DFT results

| Compound | Symmetry | Method | Formation energy with respect to competing phases [meV/atom] |
|---|---|---|---|
| monoclinic Br6 Cd1 Rb2 | P21/c | r2SCAN+rVV10 | 37 |
| monoclinic Al1 H5 Na2 | C2/c | r2SCAN meta-GGA | 23 |